Q: What does r²SCAN give for Mg2Zn3S3Te2 in R3m?
A: The formation energy from the elements is -1.03 eV atom⁻¹.

Q: What does MACE-MPA-0 (machine-learned potential) give for Zr2Ta3Si4 in P21/c?
A: The formation energy from the elements is -0.81 eV atom⁻¹.

Task: estimate the r²SCAN result for Cu8Te3SeS4 in P1.
Answer: formation energy from the elements -0.08 eV atom⁻¹

Task: estimate the PET-OMat-S (machine-learned potential) result for Ni7PtSn8 in P-3m1.
Answer: formation energy from the elements -0.29 eV atom⁻¹

Q: What does GGA-PBEsol give for FeCo3Pt2Ni6 in Immm?
A: The formation energy from the elements is -0.05 eV atom⁻¹.

Task: estimate the SCAN+rVV10 result for Bi2As2Se3O4 in Amm2 (remark: doubtful: it includes the strain energy of another functional's geometry).
Answer: formation energy from the elements -0.63 eV atom⁻¹

Q: What does HSE give for ZrTa2 in P63/mmc (remark: doubtful: it includes the strain energy of another functional's geometry)?
A: The formation energy from the elements is 0.08 eV atom⁻¹.

Q: What does vdW-DF-C09 give for Ti2Pt2In in P4/mbm (remark: doubtful: it includes the strain energy of another functional's geometry)?
A: The formation energy from the elements is -0.78 eV atom⁻¹.

Q: What does rVV10 give for TaMoS2Se2 in P2/m?
A: The formation energy from the elements is -0.85 eV atom⁻¹.

Task: estimate the vdW-DF-C09 result for K2RuCl4Br2 in I4/mmm (remark: doubtful: it includes the strain energy of another functional's geometry).
Answer: formation energy from the elements -1.50 eV atom⁻¹

Task: estimate the r²SCAN result for LuSc3H4O4Se4 in Cm.
Answer: formation energy from the elements -2.04 eV atom⁻¹

Task: estimate the PET-OMat-S (machine-learned potential) result for MnRh5Cu2 in I4/mmm.
Answer: formation energy from the elements -0.03 eV atom⁻¹

Q: What does MS1 give for YTiO3 in R3c?
A: The formation energy from the elements is -3.38 eV atom⁻¹.

Task: estimate the r²SCAN result for YScAl4N6 in Pm (remark: doubtful: it includes the strain energy of another functional's geometry).
Answer: formation energy from the elements -1.44 eV atom⁻¹

Q: What does GGA-PBEsol give for W2RuNi2Si4 in P3m1?
A: The formation energy from the elements is -0.13 eV atom⁻¹.

Task: estimate the r²SCAN result for Co2InAg3Cu4 in Amm2.
Answer: formation energy from the elements 0.12 eV atom⁻¹